First-principles data

formula; symmetry; method; volume [Å³/atom]
Fe4Mo2O9; P-1; r2SCANh; 10
In5Si2; No. 156; r2SCAN; 25